Calculated properties

Within LDA, a SnSSe (Se-Sn-S from the bottom) on SnS2 bilayer sliding from AbC AbC to AbC BcA stacking (stacking listed bottom to top, anions in uppercase, layers strained to a common in-plane lattice constant) (remark: not checked against measurements; the LDA lacks long-range dispersion) is found to have an interlayer binding energy in AbC AbC stacking of 11.83 meV/Å^2.

a bilayer of SnSSe (S-Sn-Se from the bottom) sliding from AbC AbC to AbC BcA stacking (sites lettered from the bottom, anions in capitals) was studied in rev-vdW-DF2 (remark: not checked against measurements; sensitive to the choice of valence shells), where its interlayer binding energy in AbC AbC stacking equals 18.02 meV/Å^2, its interlayer slip barrier from AbC AbC stacking equals 33.18 meV per unit cell, its sliding barrier per area out of AbC AbC stacking equals 2.713 meV/Å^2, its interlayer sliding barrier out of the AbC BcA stacking equals 7.24 meV per unit cell and its maximum restoring shear stress for interlayer sliding away from AbC AbC stacking equals 514 MPa.

Within rev-vdW-DF2, 5-layer WSe2 with AbA BcB AbA CaC AcA stacking (stacking sequence read from the bottom up, capital letters denote anions) (remark: not checked against measurements; sensitive to the choice of valence shells) is found to have an interlayer adhesion energy per interface of 22.64 meV/Å^2.

Within rev-vdW-DF2, a PtS2 monolayer on a polar CuGaP2Se6 monolayer (√3×√3 on 1×1, 30° twist, polar layer lattice-matched by strain, its polarization P directed away from PtS2, contact at its Cu-free surface) (remark: not checked against measurements; the polarity is only the starting one, as the polar layer doesn't keep both; sensitive to the choice of valence shells) is found to have an interlayer binding energy of 21.18 meV/Å^2 and a vdW gap d_vdW (atomic plane to atomic plane) of 2.950 angstrom.

Within optB86b-vdW, an antiparallel bilayer of boron phosphide sliding from Ab Ba to Ab Cb stacking (sites lettered from the bottom, anions in capitals) (remark: not checked against measurements; this method probably binds layers somewhat too strongly) is found to have an interlayer binding energy (in Ab Cb stacking) of 22.90 meV/Å².

MoSe2 (4 ML, layer sequence AbA BcB CbC AcA) (stacking sequence read from the bottom up, capital letters denote anions) was studied in rev-vdW-DF2 (remark: not checked against measurements; sensitive to the choice of valence shells), where its interlayer adhesion energy per interface equals 22.74 meV/Å^2.

5L-GaS with AbbA–CaaC–AbbA–CaaC–AbbA stacking order (stacking sequence read from the bottom up, capital letters denote anions) was studied in optB86b-vdW (remark: not checked against measurements; this method probably binds layers somewhat too strongly), where its interlayer adhesion energy per interface equals 19.28 meV/Å^2.

SnSSe over ZrS2 (S, Sn and Se planes from the bottom up) under AbC AcB-to-AbC BaC sliding (stacking listed bottom to top, anions in uppercase, layers strained to a common in-plane lattice constant) was studied in rev-vdW-DF2 (remark: not checked against measurements; sensitive to the choice of valence shells), where its interlayer adhesion energy in AbC AcB stacking equals 17.75 meV/Å^2, its sliding energy barrier from AbC AcB stacking equals 20.16 meV per unit cell, its sliding barrier per area out of AbC AcB stacking equals 1.695 meV/Å^2, its sliding energy barrier from AbC BaC stacking equals 9.37 meV per unit cell and its peak sliding shear stress from the AbC AcB stacking configuration equals 367 MPa.

Within rev-vdW-DF2, single-layer ZrS2 stacked on polar single-layer In2Te3 with the α-In2Se3 structure (2×2/√3×√3 interface, twist θ = 30°, polar sheet strained to commensurability, its P away from ZrS2, contact on its CN = 6 side) (remark: not checked against measurements; sensitive to the choice of valence shells) is found to have an interlayer binding energy of 15.67 meV/Å^2 and a vdW gap d_vdW (atomic plane to atomic plane) of 3.290 angstrom.

Within optB86b-vdW, SnS2 on ZrS2 (antiparallel heterobilayer, AbC AcB → AbC BaC sliding) (stacking listed bottom to top, anions in uppercase, layers strained to a common in-plane lattice constant) (remark: not checked against measurements; this method probably binds layers somewhat too strongly) is found to have an interlayer adhesion energy in AbC AcB stacking of 20.92 meV/Å^2, a sliding energy barrier from AbC AcB stacking of 21.52 meV per unit cell, a sliding barrier per area out of AbC AcB stacking of 1.853 meV/Å^2 and a sliding energy barrier from AbC BaC stacking of 7.92 meV per unit cell.

a bilayer of H-WSeTe (Se-W-Te from the bottom) sliding from AbA BcB to AbA CaC stacking (stacking sequence read from the bottom up, capital letters denote anions) was studied in LDA (remark: not checked against measurements; the LDA lacks long-range dispersion), where its interlayer binding energy (in AbA BcB stacking) equals 13.98 meV/Å².